Calculated properties

Sc10As3Se3 (P-62m), neutral As-on-Sc antisite (5-fold site), 32-atom cell, from the pure elements by DFT-LDA (remark: doubtful: it includes the strain energy of another functional's geometry) => E_form -0.12 eV
SSbScSe2 (Pm) by PET-OMat-S+D3(BJ) (machine-learned potential) => ΔE_f -1.04 eV atom⁻¹
HgS (Pmmn) by sX-LDA => calculated direct band gap 0.619 eV [expt.: HgS (red HgS, P3121): band gap = 2.1 eV]
LuO6Sr2W (C2/m), neutral native strontium interstitial (Sr_i), 30-atom supercell by AM05 => near-Fermi-level density of states (DOS, window half-width ≈ 0.4 eV) 0.393 states/eV per atom